DFT results

reaction AlCl3* → AlCl2* + Cl* on Al-terminated γ-TiAl(110) precovered with 6.6 I per nm², cell cross-section 1.37 nm^2
functional: rev-vdW-DF2
remark: this method missed its lab check on clean surfaces' barriers; the barrier may be far too high, as the path may not begin at the reactant's lowest pose; the surface itself rearranges; may include a further rebuilding of the surface; it binds differently on the clean surface
transition-state energy relative to that on the clean surface, both referenced to the gas phase: 1.85 eV

V_O–NH complex near the o-Hf0.5Zr0.5O2(100)/a-SiO2 interface, located 0.3 Å inside the orthorhombic Hf0.5Zr0.5O2 layer from interface 1
functional: HSE06
remark: one site in one model; this method missed its lab check
(0/-1) charge transition level above the VBM of orthorhombic Hf0.5Zr0.5O2: 5.41 eV

amorphous indium gallium zinc oxide with an atomic ratio of In:Ga:Zn = 10:1:1, Zn atom (bonded to 4 O; 3.42 Å from the defect) at interstitial H (charge -1; as a hydroxyl; nearest metals Ga at 2.4 Å, In at 2.6 Å, In at 2.7 Å, In at 2.7 Å and In at 3.2 Å)
functional: HSE06 on r2SCAN geometries
remark: such values missed their lab check; a learned potential made the glass; metals trap two of the electrons, and in HSE06 such forms are almost never as stable as charge +1; includes a lasting rearrangement of the glass
⁶⁷Zn quadrupolar coupling constant C_Q: 39.8 MHz

SiH3SiH2 adsorbed on Ru/Si-terminated CsCl-type RuSi(110) precovered with 16.5 Ru per nm², 0.97 nm² cell
functional: rev-vdW-DF2
remark: the program warned about an electronic state; an adsorbed state may be short-lived
net Bader charge of the adsorbate: 0.28 e
work function change upon adsorption, ΔΦ: -0.23 eV
highest-frequency harmonic mode of the adsorbate: 2152 cm-1

gallium nitride (P63mc), Li on Ga's site at the threading edge (a-type) dislocation, Burgers vector 1/3⟨11-20⟩, line along [0001], glide plane (1-100), core structure: 8 ring, one defect per 10.4 Å of line
functional: HSE06 on r2SCAN geometries
remark: the same calculation in r2SCAN missed its lab check in Si; the clean core has a lower form, which was corrected for
binding energy to the dislocation in charge state -2 (positive = attractive): 1.54 eV
binding energy to the dislocation in charge state 0 (positive = attractive): 2.66 eV
binding energy to the dislocation in charge state -1 (positive = attractive): 1.84 eV

Si3Ge (space group P-4m2) in which Al replaces 0.521% of the Si atoms (1.9×10²⁰ cm⁻³), chemically ordered alloy, supercell of neutral dopants, mm2 dopant site with 2 Si and 2 Ge nearest neighbors, lattice constants from undoped r2SCAN
functional: r2SCAN
remark: not checked against measurements; another form is close in energy, and other methods may prefer it
avg. NN bond length at the Al atom: 2.430 Å
d_min(Al–NN): 2.423 Å
maximum Al–ligand bond length: 2.437 Å
distance of Al from the ideal lattice position: 0.01 Å
average bond length of the replaced host atom before doping: 2.379 Å
average relative lattice constant change expected on relaxing the supercell: 0.031 %

reaction Ni(acac)2(g) + 13/11 SiH4(g) → Ni(s) + 13/11 SiH3OC(CH3)(CHC(CH3)(O))(g) + 4/11 CH3C(CH2)OH(g) + 13/11 C2H4(g) + 7/11 CO2(g), acac: acetylacetonate
functional: ωB97M(2) with measured sublimation enthalpies
remark: the same calculation in ωB97M-V missed its lab check
enthalpy of reaction at 298 K: 0.50 eV

ZrCp(NMe2)3 adsorbed on hydroxylated monoclinic ZrO2(-111), with 4.5 bridging OH per nm², undissociated, 0.75 molecules/nm²
functional: HSE06-D3//r2SCAN+rVV10
remark: not checked against measurements; partly dissociated, with a bond stretched by over 18%; a bond of the surface opens
adsorption energy, defined as E(adsorbate/surface) − E(surface) − E(free adsorbate): -2.20 eV

amorphous InGaO_x (In/Ga = 3/1), In atom (bonded to 5 O at 2.05 to 2.18 Å), melt-quench model no. 5, without defects
functional: HSE06 on r2SCAN geometries
remark: such values missed their lab check, which had only other elements; a learned potential made the glass; the sign means little, as η is near 1
¹¹⁵In nuclear quadrupole coupling constant (C_Q): 122 MHz

α-cristobalite SiO2(101) surface with 4.9 single silanol groups per nm², band of the Si-O stretch of O bonded to Mg and Si (the lower in wavenumber of 2 such; one mode per cell) at the reacting site before the step Mg-O-H* + Hf(NMe2)4 → Mg-O-Hf(NMe2)3* + HNMe2 (earlier: MgCp2 binds at O-H and loses Cp as CpH, then H2O replaces the grafted group's Cp with OH, releasing CpH), supercell cross-section 1.6 nm²
functional: PBEsol
remark: not checked against measurements; other bonds also changed, which the equation doesn't show; rough, from few k-points
IR intensity per cell summed over both in-plane directions: 360 km/mol

[Rh(C6H5N3)(OH)(H2O)4]²⁺ in aqueous solution, octahedral, singlet, ligand bound by 1 ring N, protonated at ring N; ligand, in any protonation state: benzotriazole
functional: ωB97M-V/SMD//B3LYP-D4 with 12 explicit outer waters
Σq_IAO(outer H2O): 0.49 e

hafnium atom replacing platinum in a free-standing 1T-PtSe2 monolayer
functional: dielectric-dependent range-separated hybrid r2SCAN
remark: a charge is only barely stable
stable charge state at midgap Fermi level: 0.00 e
highest accessible stable charge state q: 1 e
q_min (stable charge states): -1 e

ScF3(100) at its fivefold site, ligand transfer F* + BBr3 → Br* + BFBr2, which hands Br to a top Sc atom (originally bonded to 5 F), 1.62 nm² cell
functional: HSE06-D3(BJ)//r2SCAN+rVV10
remark: not checked against measurements
energy of the most stable bound state found, relative to the separated reactants: -2.27 eV
energy of the separated products relative to the most strongly bound state found: 1.59 eV

amorphous Ga-Zn oxide (Ga:Zn = 5:1), Ga atom (neighbours O at 1.85, 1.86, 1.89, 1.94 and 2.25 Å; nearest metal Ga at 2.91 Å), defect-free, quenched sample 5
functional: r2SCAN
remark: not checked against measurements; a learned potential made the glass
initial-state Ga 1s core-level shift (CLS) from the mean Ga binding energy in the defect-free film: 0.09 eV

zinc-blende gallium arsenide (F-43m), beryllium-vacancy pair (Be_{Ga}–V_{As}), charge +1, spin 1/2, about Cs symmetry, nucleus: As with 4 Ga at 2.45 to 2.47 Å, 2.46 Å from the atom with the most spin, mean of 2 alike
functional: PBEsol on HSE06 geometries
remark: this charge is never the stable one; the isotropic part lacks core polarization; in a test radical the isotropic part was over 25% off the all-electron value
⁷⁵As isotropic hfcc: 15.8 MHz
⁷⁵As anisotropic HFCC (A∥ − A_iso)/2: 11.4 MHz

initially bare Ge(100), with buckled dimers (p(2×2)), then modified (added F: 9.4 per nm²), recoil ejection of F from the surface, kick along the outward normal to the F atom, which has 1 F-Ge bond to the surface and is outermost, 1.28 nm² cell at 0 K, one trajectory after a recoil of 5.41 eV
functional: r2SCAN molecular dynamics
maximum restoring force F_max on F: 4.04 eV/Å
outward normal displacement of F at peak force: 0.44 Å
polar emission angle as the F comes clear of the surface: 8 °
lateral kinetic energy of the F atom as it clears the surface: 0.01 eV
slab KE as F clears the surface: 0.20 eV
maximum atomic displacement in the slab as the F atom clears the surface: 0.45 Å

O/Ti5Si3(0001) with Si/Ti termination, O present as an atomic layer, oxygen coverage 4.2 nm⁻²
functional: rev-vdW-DF2
remark: this method missed its lab check on pure metals
average O adsorption energy referenced to gaseous H2O less H2, negative if exothermic: -2.23 eV

MoSe2 (5L, AbA-BcB-AbA-BcB-CaC), anion positions in capital letters, lowest atomic plane first
functional: LDA
remark: not checked against measurements
lattice parameter fixed to that of the isolated monolayer: 3.244 Å
Δφ (electrostatic potential in vacuum, above minus below): -139.0 mV
2D polarization Pz (+z upward, normal to the layers): -1.231 pC/m

amorphous indium gallium zinc oxide with an atomic ratio of In:Ga:Zn = 3:2:1, O atom (bonded to 2 In and 2 Ga; 2.74 Å from the defect) at interstitial H (charge +1; as a hydroxyl; nearest metals Ga at 2.4 Å, Ga at 2.6 Å, Ga at 2.6 Å, In at 2.6 Å and In at 2.9 Å)
functional: r2SCAN
remark: such values missed their lab check; a learned potential made the glass
nuclear quadrupole coupling constant C_Q of ¹⁷O: -2.38 MHz
electric field gradient asymmetry parameter: 0.40

m-hafnia, carbon-zirconium pair (C_{O}–Zr_{Hf}), charge -1, spin 1/2, on the O site with 4 Hf at a mean 2.20 Å, about C1 symmetry, nucleus: O with 3 Hf at 2.12 to 2.28 Å and 1 Zr at 2.29 Å, 2.69 Å from the atom with the most spin
functional: r2SCAN on HSE06 geometries
remark: this charge is never the stable one; in a test radical the isotropic part was over 25% off the all-electron value
¹⁷O A_iso: -18.9 MHz
anisotropic part b of the ¹⁷O hyperfine interaction (A∥ = a_iso + 2b): -5.48 MHz

amorphous InZnO_x (In/Zn = 1/5), O atom (bonded to 1 In and 3 Zn at 1.98 to 2.13 Å) (the lower in coupling of 2 such), melt-quench model no. 6, without defects
functional: HSE06 on r2SCAN geometries
remark: such values missed their lab check; a learned potential made the glass; the sign means little, as η is near 1
nuclear quadrupole coupling constant C_Q of ¹⁷O: 1.14 MHz

the reaction CH3C(CH2)OH* → CH3C(CH)OH* + H* on Pt(111)
functional: harmonic transition-state theory on RPBE//rev-vdW-DF2
lg(k_fwd/s⁻¹) at 200 °C: 5.4
lg(k_fwd/s⁻¹) at 300 °C: 6.7
lg(k_fwd/s⁻¹) at 400 °C: 7.6
base-10 logarithm of the per-site reverse rate constant in s⁻¹ at 300 °C and unit coverages: 6.3
log10 of the reactive sticking coefficient at 300 °C: -8.3

amorphous InGaZnO4, In atom (bonded to 5 O and 1 H; to 6 O without the defect; 2.35 Å from the defect) at an O vacancy with one H 3.4 Å away (charge -1; as H on metal; the missing O was bonded to 3 In and 1 Ga; the metals nearest to the vacant site are Ga at 1.5 Å, Zn at 1.9 Å, Ga at 2.2 Å, Zn at 3.2 Å and Ga at 3.3 Å)
functional: HSE06 on r2SCAN geometries
remark: such values missed their lab check, which had only other elements; a learned potential made the glass; metals trap two of the electrons, and in HSE06 such forms are almost never as stable as charge +1
¹¹⁵In nuclear quadrupole coupling constant (C_Q): -196 MHz

CH3Br* on TiSi2(131) (C54 phase, Si/Ti termination, cell with a < b < c)
functional: optB88-vdW//rev-vdW-DF2
remark: the same calculation in rev-vdW-DF2 missed its lab check on binding energies
ΔG_ads (harmonic approximation, 200 °C, 10 Pa): 0.09 eV
ΔG_ads (harmonic approximation, 300 °C, 10 Pa): 0.31 eV
ΔG_ads (harmonic approximation, 400 °C, 10 Pa): 0.53 eV